Calculated properties

We ran PET-OMAD-S (machine-learned potential) on MgZrP2 (space group #166) and found that its ΔH_f is -0.96 eV/atom.
When SrLi2SiTe4 (space group I222) is calculated with DFT-LDA, the calculated E_g^dir is 0.543 eV.
When Ni2P (space group Fm-3m) is calculated with DFT (PBEsol), the elastic constant C44 is 86.95 GPa, the VRH Poisson's ratio is 0.358, the longitudinal acoustic velocity (polycrystalline average) is 6.423 km/s, the v_t (polycrystal) is 3.022 km/s and the Debye temperature derived from elastic moduli is 446.9 K.
We ran OFR2 on Ir7Rh (space group Fm-3m) and found that its ΔH_f is -0.01 eV/atom.
We ran r2SCAN meta-GGA on RbZnP (space group #194) and found that its calculated band-gap energy is 1.11 eV.
We ran MACE-MPA-0 (machine-learned potential) on CsCa2InCl6 (space group R3) and found that its bulk modulus K is 22 GPa.
When Zr4PtCu (space group I422) is calculated with HSE06 hybrid DFT, the calculated band-gap energy is 0.00 eV.
When MnP-type PtGe (space group Pnma) (+3% biaxial strain in the (001) plane, other dimensions held) is calculated with DFT (PBEsol) (remark: without LO-TO splitting), the ω_max(Γ) is 232 cm-1.